Computed values

r2SCAN meta-GGA predicts that the point defect Ga_Al in WCrFeAl [F-43m] (site fraction 1/8) (remark: doubtful: the cells may be in different spin or electronic states, so their differences needn't come from the stated change) has a DOS within ~0.4 eV of EF of 0.697 states/eV per atom, a spin polarization near the Fermi level of -65.06 % and a largest on-site spin moment of 1.576 Bohr magnetons.
vdW-DF3-opt1 gives the neutral point defect V_Ni in Ni2CuSb [Fm-3m] (32-atom simulation cell) a DOS within ~0.4 eV of EF of 0.534 states/eV per atom.
TASK gives SrMg2Zn2In2 [R-3m] a DOS within ~0.4 eV of EF of 0.231 states/eV per atom.
HSE06 hybrid DFT gives the point defect Nb_V in VCr3 [P4/mmm] (site fraction 1/8) a DOS within ~0.4 eV of EF of 0.443 states/eV per atom.
DFT (PBEsol) predicts that the point defect Cd_Al (10-fold site) in PdAl2 [Pnma] (site fraction 1/16) has a DOS within ~0.4 eV of EF of 0.189 states/eV per atom.
HISS predicts that CaY2Pd [P4/mmm] has a DOS within ~0.4 eV of EF of 0.706 states/eV per atom.
r2SCAN meta-GGA predicts that the neutral point defect Te_Se (site 3 of 4) in Zr3SSe4Te [P3m1] (36-atom simulation cell) has a DOS within ~0.4 eV of EF of 0.154 states/eV per atom.
r2SCAN+SOC gives Sn6Ge3Si [Cm] a DOS within ~0.4 eV of EF of 0.101 states/eV per atom.